crystal  case  method  result
transition state for CH3CH2SH + Si(OCH3)(OSiH3)3 → CH3OH + Si(OSiH3)3(SCH2CH3) in the gas phase  singlet path; second reactant: a molecular model of a methoxy group; surface modeled: silica  ωB97X-D3(BJ)  Si-S distance (forming bond) 2.46 Å; Si-S Mayer bond order (forming bond) 0.69
gaseous SiS  name: silicon monosulfide  ωB97X-D3(BJ)  Si-S distance 1.917 Å